Calculations on the vacancy–phosphorus complex (V_Ge–P_Ge) in alpha-quartz GeO2 in P3121 (defect charge -1, C1 point symmetry) with HSE06 at r²SCAN's lattice (remark: further local modes may be missing) yield a smallest bond length r(P–O) at the defect centre of 1.459 angstrom and a d(O–O) at the defect of 1.438 angstrom.